{"formula": "AlB2N2P", "sg": "No. 156", "case": "ε_biax = -1.5% in the (0001) plane", "xc": "LAK", "calculated smallest direct gap [eV]": 2.036}